Calculated properties

PBEsol gives Ga2SbS4 (I4/m) (+2.4% biaxial strain in the (001) plane) a lowest Γ-point phonon frequency excluding acoustic modes (imaginary reported as negative) of -36.03 cm^-1. r2SCAN predicts that orthorhombic CsLiCu2Br4 (I222) (ε_[100] = -0.5%, uniaxial) has an energy difference ΔE with respect to the unstrained lattice of 0.038 meV/atom and an axial stress under uniaxial loading (tensile positive) of -0.074 GPa. r2SCAN gives trigonal In3NAs2 (P3m1) a V/N of 24 Å³/atom. PET-MAD-S 1.6 (machine-learned potential) gives tetragonal GaAl2BN4 (I-4) (-1% (001) biaxial strain) an energy difference ΔE with respect to the unstrained lattice of 2.150 meV/atom and an average in-plane stress (tensile positive) of -3.746 GPa. MACE-MPA-0 (machine-learned potential) gives tetragonal AgBO2 (I-42d) a bulk modulus of 178 GPa. HISS+SOC gives Pd2Se2IBr3 (Pm) (on the lattice of Pd2Te2IBr3) a calculated VBM–CBM gap of 0.5 eV. Measurements on unstrained Cd (hcp, P63/mmc) find a = 2.98, c = 5.63 Å (298 K). r2SCAN gives hcp Cd (ε_[11-20] = -0.75%, uniaxial) (remark: doubtful: two programs disagree under PBEsol) a unit-cell edge length c of 5.733 angstrom, a d_max from Cd to its first coordination shell of 3.352 angstrom and a mean lateral strain ε_lat of 0.386 %. PBEsol predicts that orthorhombic Ni2PtAl3 (Cmmm) has a V/N of 13 Å³/atom.